Computed values

Be3SiB2 in P-4m2
functional: r2SCAN meta-GGA
volumetric mass density: 2.48 g/cc
E_hull (compound itself excluded from the hull): 14 meV/atom
cohesive energy: 4.78 eV/atom

Ra2AcBiO6 in Fm-3m
functional: DFT (PBEsol)
volumetric mass density: 9.02 g/cc

CoTaTe in No. 129
functional: r²SCAN+rVV10
volumetric mass density: 10.26 g/cc
E_hull (compound itself excluded from the hull): 373 meV/atom
cohesive energy: 5.23 eV/atom
DOS at the Fermi level: 0.71 per eV per atom

PbSe (lead(II) selenide) in No. 87
functional: r²SCAN+rVV10
volumetric mass density: 7.43 g/cc
E_hull (compound itself excluded from the hull): 134 meV/atom
cohesive energy: 3.44 eV/atom
lab value: PbSe (Fm-3m): cohesive energy 523 kJ/mol (heats of formation); PbSe (cubic, Fm-3m): density 8.15 g/cm³

CsI4 in No. 14
functional: r²SCAN+rVV10
volumetric mass density: 4.66 g/cc
E_hull (compound itself excluded from the hull): -7 meV/atom
cohesive energy: 2.09 eV/atom

DyRu2B2 in No. 70
functional: DFT (PBE)
volumetric mass density: 8.92 g/cc
E_hull (compound itself excluded from the hull): -13 meV/atom
DOS at the Fermi level: 0.30 per eV per atom

Ti6Al7 in No. 166
functional: r2SCAN meta-GGA
volumetric mass density: 3.79 g/cc
E_hull (compound itself excluded from the hull): 43 meV/atom
cohesive energy: 4.50 eV/atom
DOS at the Fermi level: 0.49 per eV per atom

cinnabar HgTe in P3121
functional: rVV10
volumetric mass density: 8.31 g/cc
lab value: HgTe (sphalerite, F-43m): density 8.0855 g/cm³ (298 K, X-ray density)

BaAu2 in No. 62
functional: DFT (PBE)
volumetric mass density: 9.74 g/cc
E_hull (compound itself excluded from the hull): 145 meV/atom
cohesive energy: 3.27 eV/atom
DOS at the Fermi level: 0.25 per eV per atom

As8P8Te4 in No. 2, ISPIN = 1
functional: r2SCAN meta-GGA
volumetric mass density: 3.77 g/cc
cohesive energy: 2.93 eV/atom

vacancy-ordered double perovskite cesium hexachlorotungstate(IV) in No. 225
functional: r²SCAN+U
volumetric mass density: 3.90 g/cc
E_hull (compound itself excluded from the hull): -70 meV/atom

Co2P in Fm-3m
functional: r2SCAN meta-GGA
volumetric mass density: 7.43 g/cc
cohesive energy: 4.73 eV/atom
DOS at the Fermi level: 0.445 per eV per atom
lab value: Co2P (Pnma): density 7.55 g/cm³ (theoretical density)

Na2MnCl4 in No. 55
functional: r²SCAN+rVV10
volumetric mass density: 2.62 g/cc
E_hull (compound itself excluded from the hull): 2 meV/atom
cohesive energy: 3.51 eV/atom
lab value: density 2.54 g/cm³ (Sr2PbO4 type, single crystal, X-ray density)

ErCrO3 in Pnma
functional: r²SCAN+U
volumetric mass density: 8.27 g/cc
E_hull (compound itself excluded from the hull): -52 meV/atom

HgMoTe in No. 194, ISPIN = 1
functional: r²SCAN+rVV10
volumetric mass density: 8.82 g/cc
cohesive energy: 3.20 eV/atom
DOS at the Fermi level: 0.43 per eV per atom

MgAlH4(BH4) in P2
functional: r²SCAN+rVV10
volumetric mass density: 1.19 g/cc
E_hull (compound itself excluded from the hull): 119 meV/atom
cohesive energy: 2.85 eV/atom